According to DFT (LDA), CaHgBi (F4̄3m, No. 216) has a density of states within about 0.2 eV of the Fermi level of 0.680 states/eV per atom and a mean Fermi velocity of 4.793 10⁵ m/s.
At the DFT (r2SCAN) level, In₃AlP₂As₂ (Fmm2, No. 42) (Amm2 site ordering, fraction of unlike pairs = 50%) shows a volume of 25.5 Å³ per atom.
At the DFT (r2SCAN) level, AlCoO3 (Pm-3m) shows a magnetic moment of 0.00 μB per atom.
According to DFT-PBEsol, Zn₆Te₅Se (P31m, No. 157) has an electron effective mass of 0.09 electron masses.
At the DFT (LDA) level, Ni₂SiAs (Pmn2₁, No. 31) shows a volume of 12.4 Å³ per atom.
At the HSEsol level, a freestanding sheet of CrAsS₄ (remark: not the ground state) shows a magnetic moment of 0.50 μB per atom.
At the DFT-PBEsol level, Lu₂O₃ (P6/mmm, No. 191) shows a static dielectric constant of 10.2. As measured, Lu2O3 (cubic, Ia-3) has a static permittivity of 12.5 (bulk value).
According to DFT (r2SCAN), BaSrZr₂O₆ (P4/mmm, No. 123) (uniaxially strained by +2.4% along [001]) has an electron effective mass of 0.52 electron masses.